FeVSe2 in P-4m2; HSE; calculated electronic band gap 0.00 eV